Computed values

Crystal & Space group & Case & Method & Result \\
\hline
ordered Cd₀.₂₅Zn₀.₇₅O & #25 & Ni_Zn center (site 2 of 2), 1 in 12 & r2SCAN & a-axis lattice constant 3.269 angstrom; unit-cell parameter b 6.619 angstrom; cell length c 4.743 angstrom; doped-site bond distance d_avg, averaged over the 4 nearest neighbours 1.960 angstrom; volume change per atom -0.308 % \\
CrS2 & Pa-3 & Cl substituting for S, 6.25% Cl & r2SCAN & a-axis lattice constant 5.793 angstrom; doped-site bond distance d_avg, averaged over the 4 nearest neighbours 2.561 angstrom; volume change per atom 1.420 % \\
Sr₃Bi₂O & #63 & - & r2SCAN & a-axis lattice constant 3.873 angstrom; unit-cell parameter b 25.81 angstrom; cell length c 7.473 angstrom; mass per unit volume 6.197 g/cc; average nearest-neighbour interatomic distance 2.745 angstrom; closest atom–atom distance 2.320 angstrom \\
Gd3Cu3Sb4 & I-43d & Sn substituting for Sb, 1 in 16 & PBEsol & a-axis lattice constant 9.499 angstrom; doped-site bond distance d_avg, averaged over the 3 nearest neighbours 2.632 angstrom; volume change per atom 0.146 % \\
Ta2NbW5 & P-4m2 & Sc substituting for Nb, 1 in 4 & r2SCAN & a-axis lattice constant 4.538 angstrom; cell length c 6.439 angstrom; doped-site bond distance d_avg, averaged over the 8 nearest neighbours 2.825 angstrom; volume change per atom 0.343 % \\
MnCo4Ge6 & I-42m & - & r2SCAN & a-axis lattice constant 6.079 angstrom; cell length c 8.579 angstrom \\
Mg₃Sn₅O₈ & #35 & - & HSE06+D3 & a-axis lattice constant 10.76 angstrom; unit-cell parameter b 10.81 angstrom; cell length c 4.816 angstrom; mass per unit volume 4.710 g/cc; average nearest-neighbour interatomic distance 2.044 angstrom; mean interlayer spacing ⟨d⟩ 4.816 angstrom \\
Cd₂Zn₄STe₅ & #1 & - & PBEsol & a-axis lattice constant 4.316 angstrom; unit-cell parameter b 7.475 angstrom; cell length c 11.40 angstrom \\
K2NaCrF6 & Fm-3m & Co substituting for Cr, 1 in 4 & r2SCAN & a-axis lattice constant 8.236 angstrom; doped-site bond distance d_avg, averaged over the 6 nearest neighbours 1.917 angstrom; volume change per atom 0.054 % \\
SrPd₃Si & #12 & Ag_Pd center (12-fold site), 1 in 18 & r2SCAN & a-axis lattice constant 8.512 angstrom; unit-cell parameter b 8.447 angstrom; cell length c 5.298 angstrom; doped-site bond distance d_avg, averaged over the 2 nearest neighbours 2.521 angstrom; volume change per atom 0.674 % \\
AgZn₂AlO₄ & #121 & Cl_O center, 1 in 20 & r2SCAN & a-axis lattice constant 4.851 angstrom; cell length c 8.533 angstrom; doped-site bond distance d_avg, averaged over the 3 nearest neighbours 2.417 angstrom; volume change per atom 3.614 % \\
α-WP₂ & - & Si_P center (8-fold site), 1 in 24 & r2SCAN & a-axis lattice constant 8.514 angstrom; unit-cell parameter b 3.190 angstrom; cell length c 7.459 angstrom; doped-site bond distance d_avg, averaged over the 8 nearest neighbours 2.634 angstrom; volume change per atom 0.160 % \\
Sr₂MgIr₄Sb₃ & #115 & - & r2SCAN & a-axis lattice constant 4.382 angstrom; cell length c 11.15 angstrom \\
L12-ordered CrPt₃ & - & Zr_Cr center, 1 in 8 & r2SCAN & a-axis lattice constant 3.914 angstrom; doped-site bond distance d_avg, averaged over the 12 nearest neighbours 2.788 angstrom; volume change per atom 1.565 % \\
InGeTe & #166 & Sn_In center, 1 in 8 & r2SCAN+D3(BJ) & a-axis lattice constant 4.213 angstrom; doped-site bond distance d_avg, averaged over the 4 nearest neighbours 2.819 angstrom; volume change per atom 0.455 % \\
PdV2Te6 & - & sheet & PBEsol & a-axis lattice constant 3.231 angstrom; unit-cell parameter b 19.85 angstrom; thickness d from the bottommost to the topmost atom 4.107 angstrom \\